Calculated properties

[a mean-field microkinetic model on rev-vdW-DF2 (worse than guessing on published processes)] thermal ALD of Ir on Ir(100) from Ir(acac)3, then CH3OH, doses: 10 Pa for 2 s then 100 Pa for 10 s, with 5 s purges, acac: acetylacetonate (remark: this model missed its lab check; the model has no sink for the precursor's carbon, so any that stays limits growth; saturation is unsure, as dense layers rebuild the surface; no growth of Ir, with solid C favoured; that may be false, as this functional puts deposition too far uphill): net Ir atom uptake per ALD cycle at 100 °C = 0.00 atoms/nm², net Ir atom uptake per ALD cycle at 200 °C = 0.00 atoms/nm², net Ir atom uptake per ALD cycle at 300 °C = 0.00 atoms/nm², net Ir atom uptake per ALD cycle at 400 °C = 0.00 atoms/nm²